Calculated properties

1. tetragonal AlCuNi2 (space group #123): r2SCAN DOS near E_F (about ±0.2 eV) 0.253 states/eV per atom, average band velocity magnitude at E_F 4.725 10⁵ m/s, isotropically averaged Drude plasma energy 4.061 eV, Drude plasma frequency for light polarized in the basal plane 3.500 eV, c-axis Drude plasma frequency 4.997 eV, ρ_0λ averaged over transport directions 18.06 10⁻¹⁶ Ω m²
2. orthorhombic HgCu2GeSe2Te2 (space group #42), ε_biax = -0.8% in the (010) plane: vdW-DF3-opt2 DOS near E_F (about ±0.2 eV) 0.095 states/eV per atom
3. rhombohedral Ni3Ba (space group #166), uniaxially strained by -1% along [0001]: WC DOS near E_F (about ±0.2 eV) 0.949 states/eV per atom, average band velocity magnitude at E_F 2.710 10⁵ m/s
4. tetragonal Zn4CoMn (space group #123): r2SCAN DOS near E_F (about ±0.2 eV) 0.478 states/eV per atom, degree of spin polarisation around E_F -41.60 %, largest atomic spin magnetic moment 3.957 μB
5. orthorhombic Nb (space group #70), ε_biax = -0.75% in the (010) plane: MGGAC DOS near E_F (about ±0.2 eV) 1.023 states/eV per atom, average band velocity magnitude at E_F 5.955 10⁵ m/s
6. orthorhombic MoHf3N4 (space group #25): WC DOS near E_F (about ±0.2 eV) 0.388 states/eV per atom
7. monoclinic VSb4 (space group #15): rMS-RPBEl DOS near E_F (about ±0.2 eV) 0.489 states/eV per atom, degree of spin polarisation around E_F 16.08 %, largest atomic spin magnetic moment 1.503 μB
8. cubic InZn2Lu (space group #225): r2SCAN+SOC DOS near E_F (about ±0.2 eV) 0.213 states/eV per atom, average band velocity magnitude at E_F 5.797 10⁵ m/s